Computed values

| Formula | Symmetry | System | Method | Result |
|---|---|---|---|---|
| YNbSe$_2$Te$_2$ | P$\bar{6}$m2 | - | LDA (VWN) | density of states within about 0.2 eV of the Fermi level 0.981 states/eV per atom |
| NbAg | P4/mmm | +1.5% equibiaxial strain in (001) | LAK | density of states within about 0.2 eV of the Fermi level 0.933 states/eV per atom; mean Fermi velocity 5.329 10⁵ m/s |